{"compound": "indium oxide (In2O3)", "space_group": "R-3", "system": "(11-20) face, film 8.3 angstroms in thickness", "method": "r2SCAN+D3(BJ)-ATM", "IP [eV]": 6.86, "experimental value": "In2O3 (Ia-3): ionisation energy 8.15 eV"}
{"compound": "Zn4RuSc2", "space_group": "P4/nmm", "method": "PET-OMat-S (machine-learned potential)", "C44 [GPa]": 45.78, "ν (Hill average)": 0.278, "isotropic aggregate VP [km/s]": 5.045, "polycrystalline transverse sound velocity [km/s]": 2.798, "Debye temperature from elastic constants [K]": 364.2}
{"compound": "Mo2Mn2VCo", "space_group": "C2/m", "method": "SG4", "D(E) averaged from about 0.4 eV below to about 0.4 eV above EF [states/eV per atom]": 1.238, "alloy formation enthalpy from the R-3m parent compounds Mo2Mn3Co and Mo2V3Co [meV/atom]": -35.98}
{"compound": "YIrGe", "space_group": "Pnma", "method": "optB88-vdW", "remark": "doubtful: it includes the strain energy of another functional's geometry", "formation enthalpy [eV per atom]": -0.95}
{"compound": "lithium azide (LiN3)", "space_group": "R-3m", "system": "(11-20) face, film 4.9 angstroms in thickness", "method": "r²SCAN", "average nearest-neighbor distance ⟨dNN⟩ [Å]": 1.390, "film thickness measured between the outermost atomic centers [Å]": 3.325, "shortest nearest-neighbor distance [Å]": 1.174}
{"compound": "GaTi3 (100) surface", "space_group": "Pmmn", "system": "film 9.2 angstroms in thickness", "method": "r2SCAN+rVV10+SOC", "γ_surf [J/m²]": 2.25}
{"compound": "AuLiH2 (11-20) surface", "space_group": "R-3m", "system": "film 14.1 angstroms in thickness", "method": "optB86b-vdW", "remark": "doubtful: it includes the strain energy of another functional's geometry", "γ_surf [J/m²]": 0.51}
{"compound": "orthorhombic perovskite lanthanum gallate", "system": "substitutional Cd impurity at the Ga site, 1-in-8 replacement", "method": "r²SCAN", "unit-cell edge length a [Å]": 5.573, "b [Å]": 7.857, "c-axis length [Å]": 5.571, "mean distance between the dopant and its 6 nearest neighbours [Å]": 2.165, "change in average atomic volume [%]": 3.146}
{"compound": "MoPt2Si2Ge", "system": "(010) film, about 9 Å thick (on the ordered crystal's own axes), with V for the outermost Si", "method": "GGA-PBEsol", "average nearest-neighbor distance ⟨dNN⟩ [Å]": 2.440, "z_max − z_min of the atomic positions [Å]": 8.481, "first-neighbor distance from a substitutional site to the film's host atoms [Å]": 2.451}
{"compound": "InSnSe3", "space_group": "P-1", "system": "(001) surface, 21.6 Å film", "method": "optPBE-vdW", "electron work function [eV]": 5.33}
{"compound": "Bi2Sr2O2Te3 (010) surface", "space_group": "C2/m", "system": "film 6.4 angstroms in thickness", "method": "MACE-MPA-0 (machine-learned potential)", "γ_surf [J/m²]": 0.55}
{"compound": "PdCo3Fe4 (100) surface", "space_group": "I4/mmm", "system": "film 9.6 angstroms in thickness", "method": "r²SCAN", "net spin moment [μ_B/atom]": 2.28}
{"compound": "CuSrSF (100) surface", "space_group": "P4/nmm", "system": "film 17.5 angstroms in thickness", "method": "r2SCAN+D4", "γ_surf [J/m²]": 0.82}
{"compound": "Rh3Ti2", "space_group": "I4/mmm", "method": "PET-OMAD-S (machine-learned potential)", "average volume per atom [Å³/atom]": 14.3}
{"compound": "Nb4VO12", "space_group": "P1", "system": "substitutional Ti impurity at the Nb site (site 2 of 4), 1-in-8 replacement", "method": "r2SCAN+D3(BJ)-ATM", "remark": "doubtful", "calculated widest band gap in the vicinity of the Fermi level [eV]": 1.677}
{"compound": "elpasolite CuNaRb2F6", "system": "substitutional Ag impurity at the Cu site, 1-in-4 replacement", "method": "DD-RSH-CAM", "calculated energy separation between the highest filled and lowest empty states [eV]": 7.049, "total magnetization of the cell [μB]": 4, "largest local spin magnetic moment μ_spin [μB]": 1.510}
{"compound": "NiTiHf2", "space_group": "P4/mmm", "method": "GGA-PBEsol", "bulk elastic modulus [GPa]": 134}
{"compound": "Sn2PbTe3 (100) surface", "space_group": "Immm", "system": "film 6.7 angstroms in thickness", "method": "WC", "remark": "doubtful", "electron work function [eV]": 4.23}
{"compound": "perovskite cadmium metastannate (001) surface", "system": "film 11.0 angstroms in thickness", "method": "HSE03", "EA [eV]": 5.39}
{"compound": "GaMnPtBa", "space_group": "Cm", "method": "SevenNet-l3i5 (machine-learned potential)", "average volume per atom [Å³/atom]": 25.5}
{"compound": "WZrN", "space_group": "P4/nmm", "system": "neutral native N interstitial, 24-atom supercell, elemental reference states", "method": "optPBE-vdW", "remark": "doubtful: it includes the strain energy of another functional's geometry", "defect formation energy [eV]": -3.08}
{"compound": "In2RuMg", "space_group": "Cmcm", "system": "substitutional Ag impurity at the Ru site, 1-in-6 replacement", "method": "GGA-PBEsol", "D(E) averaged from about 0.4 eV below to about 0.4 eV above EF [states/eV per atom]": 0.478}
{"compound": "Sc3Sb2S", "space_group": "P-3m1", "method": "r²SCAN", "average volume per atom [Å³/atom]": 22.7}
{"compound": "Ir3Ta (0001) surface", "space_group": "R-3m", "system": "film 11.1 angstroms in thickness", "method": "LDA", "remark": "doubtful: it includes the strain energy of another functional's geometry", "γ_surf [J/m²]": 3.49}